Calculated properties

| compound | space group | functional | computed lowest direct bandgap [eV] |
|---|---|---|---|
| hexagonal Cs5AuTe2 | P6_3/mmc, hexagonal | GGA-PBE | 1.94 |